Computed values

r2SCAN+rVV10 run on monoclinic (P21/c) ZrO2 with Nd on 6.25% of the cation sites and compensating vacancies on 1.56% of the O sites, clamped to the polar phase's (001) plane at +2% biaxial strain, in its own lowest orientation, one quasi-random Zr30Nd2O63 cell finished: mean O charge state from Bader partitioning, positive for electron loss = -1.34 e
r2SCAN+rVV10 run on Tb-doped m-ZrO₂ (P21/c), 6.25 cat% Tb, with 1.56% compensating O vacancies, 0 GPa, Zr₃₀Tb₂O₆₃ quasirandom supercell, single configuration finished: mean O charge state from Bader partitioning, positive for electron loss = -1.34 e